Compound & Symmetry & System & Theory & RPA H$_2$ release energy [eV per molecule] \\
\hline
Al$_2$Na$_2$K$_3$RbH$_{12}$ & P-4m2 & reaction: release_H2 & the RPA on a reaction (on r2SCAN's orbitals) & 1.11 \\